First-principles data

Task: estimate the HSE06 ΔSCF on r2SCAN+rVV10 geometries result for a surface Hf atom (bonded to 4 O and 2 F, and to N of the adsorbate; 1.0 Å below the adsorbate-free surface's top heavy atom) beside intact adsorbed N2H4 on fluorinated monoclinic HfO2(001), with 7.6 bridging F per nm² (coverage 0.95 per nm²) (remark: its lab check passed, but had no case like this; one of several forms of this termination; the surface is metastable, as it has a lower form; less sure for a transition metal in a compound).
Answer: core-level Hf 4f7/2 binding-energy shift (relative to the substrate's own line) 0.12 eV